Simulation summary

| Formula | System | Theory | Remark | Result |
|---|---|---|---|---|
| unsupported 8-cation-layer HfO2 (112) slab cleaved from the tetragonal P42/nmc phase | indexed with a = 3.6 Å, b = 3.6 Å, c = 5.2 Å, 3 × (O → NH) per 36 Å² on each surface | HSE06 on r²SCAN+rVV10 geometries | this method missed its lab check; sensitive to the arrangement of H; the k-mesh can miss a band edge | ionization energy (IE) from the bulk VBM to the mean vacuum level of the two faces 6.12 eV |
| free-standing (010) slab of polar orthorhombic (Pca21) ZrO2 with 6 cation layers | uncapped clean surfaces, c-axis polar | r²SCAN+rVV10 | not checked against measurements; the k-mesh can miss a band edge | ionisation energy I (mean of top and bottom faces) 7.38 eV; electron affinity averaged over both surfaces 3.26 eV; calculated band gap E_g (counting any surface states) 4.12 eV |
| unsupported (-111) nanosheet comprising 2 cationic layers of m-Hf0.5Zr0.5O2 (P21/c) | 4 H2O adsorbed on each side of the slab per 44 Å² cell, alternating Hf and Zr cation planes | one-shot HSE06 on r²SCAN+rVV10 orbitals and geometries | this method missed its lab check; some molecules are loosely bound and turn easily; sensitive to the arrangement of H; the k-mesh can miss a band edge | ionization energy (IE) from the bulk VBM to the mean vacuum level of the two faces 6.18 eV |
| (-201)-cut slab of θ-Al2O3 (C2/m) with 2 cationic layers and vacuum on both sides | indices in the a, b, c = 11.8, 2.9, 5.6 Å setting, adsorbate-free | one-shot HSE06 on r²SCAN+rVV10 orbitals and geometries | not checked against measurements; the film left that phase as it relaxed, and what it became depends on the search; the k-mesh can miss a band edge | ionization energy of the surface with the higher vacuum level 9.37 eV; ionization energy of the surface with the lower vacuum level 7.72 eV; EA (higher-vacuum-level surface) 3.91 eV; electron affinity E_ea of the termination with the lower vacuum energy 2.27 eV; calculated band gap E_g (counting any surface states) 5.46 eV |
| anatase TiO2 (001) (bulk I41/amd, free-standing slab, 6 cation layers) | 2×2 cell, with 1 × (O replaced by 2 F) on each face per 57 Å² cell | one-shot HSE06 on r²SCAN+rVV10 orbitals and geometries | this method missed its lab check; the k-mesh can miss a band edge | ionization energy (IE) from the bulk VBM to the mean vacuum level of the two faces 8.68 eV |